{"compound": "IrW", "system": "(110) slab, roughly 8 Å in thickness, outermost Ir sites occupied by Rh", "method": "HSE06", "theoretical energy band gap [eV]": 0.00}